Task: estimate the sX-LDA result for LiAgIn2Se4 (space group Aem2).
Answer: computed bandgap 0.5 eV